Computed values

## Ca$_{2}$Ge$_{2}$Si (space group C2/m, #12)
DFT (r2SCAN) results
mean net atomic charge of Ca from Bader analysis: 1.36 e
mean net atomic charge of Ge from Bader analysis: -1.02 e
mean net atomic charge of Si from Bader analysis: -0.66 e

## Eu$_{2}$Sc$_{2}$Sn$_{2}$O (space group I4/mmm, #139)
DFT (r2SCAN) results
mean net atomic charge of Eu from Bader analysis: 1.27 e
mean net atomic charge of Sc from Bader analysis: 1.54 e
mean net atomic charge of Sn from Bader analysis: -2.06 e
mean net atomic charge of O from Bader analysis: -1.51 e

## Na$_{2}$Sr$_{3}$CeO$_{6}$ (space group C2/m, #12)
DFT (r2SCAN) results
mean net atomic charge of Na from Bader analysis: 0.86 e
mean net atomic charge of Sr from Bader analysis: 1.53 e
mean net atomic charge of Ce from Bader analysis: 2.26 e
mean net atomic charge of O from Bader analysis: -1.43 e

## KAg$_{3}$VSe$_{4}$ (space group P-43m, #215)
r²SCAN+rVV10 results
mean net atomic charge of K from Bader analysis: 0.84 e
mean net atomic charge of Ag from Bader analysis: 0.29 e
mean net atomic charge of V from Bader analysis: 1.40 e
mean net atomic charge of Se from Bader analysis: -0.78 e

## Eu$_{7}$Au$_{3}$ (space group P6$_{3}$mc, #186)
DFT (r2SCAN) results
mean net atomic charge of Eu from Bader analysis: 0.83 e
mean net atomic charge of Au from Bader analysis: -1.93 e

## Ca$_{3}$NiP$_{4}$ (space group Immm, #71)
DFT (r2SCAN) results
mean net atomic charge of Ca from Bader analysis: 1.42 e
mean net atomic charge of Ni from Bader analysis: 0.06 e
mean net atomic charge of P from Bader analysis: -1.08 e

## cubic Rb$_{2}$TeBr$_{6}$
r²SCAN+rVV10 results
mean net atomic charge of Rb from Bader analysis: 0.88 e
mean net atomic charge of Te from Bader analysis: 1.42 e
mean net atomic charge of Br from Bader analysis: -0.53 e

## Hf4InSnC2 (space group P-6m2)
DFT (r2SCAN) results
mean net atomic charge of Hf from Bader analysis: 1.63 e
mean net atomic charge of In from Bader analysis: -0.95 e
mean net atomic charge of Sn from Bader analysis: -0.98 e
mean net atomic charge of C from Bader analysis: -2.29 e

## Rb$_{2}$MgPu$_{2}$S$_{6}$ (space group C2/m, #12)
r²SCAN+rVV10 results
mean net atomic charge of Rb from Bader analysis: 0.82 e
mean net atomic charge of Mg from Bader analysis: 1.71 e
mean net atomic charge of Pu from Bader analysis: 1.98 e
mean net atomic charge of S from Bader analysis: -1.22 e

## Ta3Nb3Rh2 (space group Pmm2)
DFT (r2SCAN) results
mean net atomic charge of Ta from Bader analysis: 0.56 e
mean net atomic charge of Nb from Bader analysis: 0.65 e
mean net atomic charge of Rh from Bader analysis: -1.82 e

## Ba(AsF$_{6}$)F (space group P-1, #2)
DFT (r2SCAN) results
mean net atomic charge of Ba from Bader analysis: 1.77 e
mean net atomic charge of As from Bader analysis: 3.27 e
mean net atomic charge of F from Bader analysis: -0.72 e

## Ra2OsO6 (space group Fm-3m)
DFT (r2SCAN) results
mean net atomic charge of Ra from Bader analysis: 1.71 e
mean net atomic charge of Os from Bader analysis: 2.92 e
mean net atomic charge of O from Bader analysis: -1.06 e

## Fe$_{5}$Co$_{3}$ (space group P4/mmm, #123)
DFT (r2SCAN) results
mean net atomic charge of Fe from Bader analysis: 0.16 e
mean net atomic charge of Co from Bader analysis: -0.26 e

## Fe$_{4}$OF$_{7}$ (space group Cm, #8)
r²SCAN+U results
mean net atomic charge of Fe from Bader analysis: 1.70 e
mean net atomic charge of O from Bader analysis: -1.23 e
mean net atomic charge of F from Bader analysis: -0.80 e

## C$_{15}$H$_{12}$N$_{2}$O$_{4}$ (space group P-1, #2)
r²SCAN+rVV10 results
mean net atomic charge of C from Bader analysis: 0.20 e
mean net atomic charge of H from Bader analysis: 0.11 e
mean net atomic charge of O from Bader analysis: -0.85 e
mean net atomic charge of N from Bader analysis: -0.45 e

## ScHfInAl (space group P4mm, #99)
DFT (r2SCAN) results
mean net atomic charge of Sc from Bader analysis: 1.21 e
mean net atomic charge of Hf from Bader analysis: 0.69 e
mean net atomic charge of In from Bader analysis: -0.92 e
mean net atomic charge of Al from Bader analysis: -0.98 e

## Sc6Ni2Pd (space group Immm)
DFT (r2SCAN) results
mean net atomic charge of Sc from Bader analysis: 1.13 e
mean net atomic charge of Ni from Bader analysis: -2.00 e
mean net atomic charge of Pd from Bader analysis: -2.77 e

## Ba2Pd6InP (space group R-3m)
DFT (r2SCAN) results
mean net atomic charge of Ba from Bader analysis: 1.34 e
mean net atomic charge of Pd from Bader analysis: -0.48 e
mean net atomic charge of In from Bader analysis: 0.38 e
mean net atomic charge of P from Bader analysis: -0.19 e

## Ca$_{2}$La$_{3}$NpN$_{6}$ (space group P-1, #2)
DFT (r2SCAN) results
mean net atomic charge of Ca from Bader analysis: 1.47 e
mean net atomic charge of La from Bader analysis: 1.77 e
mean net atomic charge of Np from Bader analysis: 2.19 e
mean net atomic charge of N from Bader analysis: -1.74 e

## Pd$_{12}$CuIn$_{3}$ (space group P4/mmm, #123)
DFT (r2SCAN) results
mean net atomic charge of Pd from Bader analysis: -0.24 e
mean net atomic charge of Cu from Bader analysis: 0.31 e
mean net atomic charge of In from Bader analysis: 0.85 e

## YZrGa$_{6}$ (space group P4/mmm, #123)
DFT (r2SCAN) results
mean net atomic charge of Y from Bader analysis: 1.47 e
mean net atomic charge of Zr from Bader analysis: 1.29 e
mean net atomic charge of Ga from Bader analysis: -0.46 e

## NiPtAu$_{2}$Sn$_{6}$ (space group P2$_{1}$/c, #14)
DFT (r2SCAN) results
mean net atomic charge of Ni from Bader analysis: -0.48 e
mean net atomic charge of Pt from Bader analysis: -1.12 e
mean net atomic charge of Au from Bader analysis: -0.85 e
mean net atomic charge of Sn from Bader analysis: 0.55 e

## CePt$_{2}$Al$_{2}$ (space group P4/nmm, #129)
DFT (r2SCAN) results
mean net atomic charge of Ce from Bader analysis: 1.62 e
mean net atomic charge of Pt from Bader analysis: -2.65 e
mean net atomic charge of Al from Bader analysis: 1.84 e

## hexagonal ZrP
DFT (r2SCAN) results
mean net atomic charge of Zr from Bader analysis: 1.72 e
mean net atomic charge of P from Bader analysis: -1.72 e

## C$_{12}$H$_{9}$Br$_{2}$O$_{4}$P (space group Pc, #7)
r²SCAN+rVV10 results
mean net atomic charge of C from Bader analysis: 0.06 e
mean net atomic charge of H from Bader analysis: 0.15 e
mean net atomic charge of P from Bader analysis: 3.88 e
mean net atomic charge of O from Bader analysis: -1.46 e
mean net atomic charge of Br from Bader analysis: -0.06 e

## rock-salt SrSe
r²SCAN+rVV10 results
mean net atomic charge of Sr from Bader analysis: 1.51 e
mean net atomic charge of Se from Bader analysis: -1.51 e

## Sr2HfTiO6 (space group Fm-3m)
DFT (r2SCAN) results
mean net atomic charge of Sr from Bader analysis: 1.64 e
mean net atomic charge of Hf from Bader analysis: 2.66 e
mean net atomic charge of Ti from Bader analysis: 2.37 e
mean net atomic charge of O from Bader analysis: -1.38 e

## K$_{10}$O$_{3}$I$_{4}$ (space group I4/mmm, #139)
r²SCAN+rVV10 results
mean net atomic charge of K from Bader analysis: 0.79 e
mean net atomic charge of O from Bader analysis: -1.52 e
mean net atomic charge of I from Bader analysis: -0.82 e

## Ca$_{3}$SbP (space group C2/m, #12)
r²SCAN+rVV10 results
mean net atomic charge of Ca from Bader analysis: 1.40 e
mean net atomic charge of Sb from Bader analysis: -2.08 e
mean net atomic charge of P from Bader analysis: -2.13 e

## V$_{3}$Ir$_{3}$Pt$_{2}$ (space group Immm, #71)
DFT (r2SCAN) results
mean net atomic charge of V from Bader analysis: 1.23 e
mean net atomic charge of Ir from Bader analysis: -0.86 e
mean net atomic charge of Pt from Bader analysis: -0.54 e

## Gd$_{3}$CuSnS$_{7}$ (space group P6$_{3}$, #173)
DFT (r2SCAN) results
mean net atomic charge of Gd from Bader analysis: 1.96 e
mean net atomic charge of Cu from Bader analysis: 0.39 e
mean net atomic charge of Sn from Bader analysis: 1.61 e
mean net atomic charge of S from Bader analysis: -1.13 e

## SrCdB$_{2}$O$_{5}$ (space group C2/c, #15)
DFT (r2SCAN) results
mean net atomic charge of Sr from Bader analysis: 1.67 e
mean net atomic charge of Cd from Bader analysis: 1.38 e
mean net atomic charge of B from Bader analysis: 2.40 e
mean net atomic charge of O from Bader analysis: -1.57 e